Simulation summary

Within r2SCAN+SOC, tetragonal Ni14TiSc [P4/mmm] is found to have a magnetocrystalline anisotropy constant of 0.46 MJ/m³, a MAE of 0.043 meV per magnetic atom, an anisotropy field of 2.5 T, a magnetic hardness parameter κ of 1.64 and a theoretical maximum energy product of 42 kJ/m³.
Within r2SCAN+SOC, rhombohedral Co8Zr3Y [R3m] is found to have a magnetocrystalline anisotropy constant of 0.045 MJ/m³ and a MAE of 0.0060 meV per magnetic atom.
Within r2SCAN+SOC, ThFe4Al8 [I4/mmm] is found to have a magnetocrystalline anisotropy constant of 1.69 MJ/m³ and a MAE of 0.52 meV per magnetic atom.
Within r2SCAN+SOC, NiRuRh6 [P4/mmm] is found to have a magnetocrystalline anisotropy constant of 0.27 MJ/m³ and a MAE of 0.18 meV per magnetic atom.
Within r2SCAN+SOC, orthorhombic Al4NiMn3 [Pmmm] is found to have a magnetocrystalline anisotropy constant of 0.0075 MJ/m³ and a MAE of 0.0016 meV per magnetic atom.
Within r2SCAN+SOC, hexagonal Mo2Rb3Cl9 [P63/mmc] is found to have a magnetocrystalline anisotropy constant of -0.022 MJ/m³ and a MAE of -0.027 meV per magnetic atom.
Measurements on Fe0.3Ni0.7 (alloy, Fm-3m) find a magnetic anisotropy constant of 0.0007 MJ/m³ (293 K, K1; composition in %). Within r2SCAN+SOC, monoclinic Ni7Fe3 [C2/m] is found to have a magnetocrystalline anisotropy constant of 0.20 MJ/m³, a MAE of 0.014 meV per magnetic atom, an anisotropy field of 0.33 T, a magnetic hardness parameter κ of 0.33 and a theoretical maximum energy product of 314 kJ/m³.
hexagonal GaMn4MgC2 [P-6m2] was studied in r2SCAN+SOC, where its magnetocrystalline anisotropy constant equals 0.47 MJ/m³ and its MAE equals 0.070 meV per magnetic atom.
tetragonal ZnFeY2 [P4/mmm] was studied in r2SCAN+SOC, where its magnetocrystalline anisotropy constant equals -0.42 MJ/m³ and its MAE equals -0.23 meV per magnetic atom.
Sc3FeGa3Sn2 [P-62m] was studied in r2SCAN+SOC, where its magnetocrystalline anisotropy constant equals 0.079 MJ/m³ and its MAE equals 0.086 meV per magnetic atom.
Within r2SCAN+SOC, trigonal Mo2CrRbO8 [P-3m1] is found to have a magnetocrystalline anisotropy constant of 0.080 MJ/m³ and a MAE of 0.10 meV per magnetic atom.
Within r2SCAN+SOC, tetragonal TiScSb [I4/mmm] is found to have a magnetocrystalline anisotropy constant of 0.0013 MJ/m³ and a MAE of 0.0005 meV per magnetic atom.